Within HSE06, AlCZr₂ in P6₃/mmc, #194 (at the lattice parameters of Nb₂AlC) is found to have a density of states N(E) averaged over approximately E_F ± 0.2 eV of 0.287 states/eV per atom.
Within HSE06+D3(BJ), P₂Se in C2/m, #12 is found to have a volume of 21.7 Å^3/atom.
Within PET-OMAD-S (machine-learned potential), S₄TeZn₅ in P3m1, #156 is found to have a volume of 20.9 Å^3/atom.
Within r²SCAN, Ag₂Al₂SSe₂Te in P1, #1 is found to have a mean interatomic distance between sulfur and its 4 nearest neighbouring atoms of 2.424 Å.